Crystal; Case; Functional; p-orbital spin population in the atom's PAW sphere [electrons]
m-hafnium(IV) oxide; pair made of silicon replacing hafnium and tungsten replacing hafnium, charge 0, spin 1, about C1 symmetry, nucleus: O with 1 Si at 1.70 Å, 1 W at 2.36 Å and 2 Hf at 2.42 to 2.77 Å, 2.36 Å from the atom with the most spin; HSE; 0.008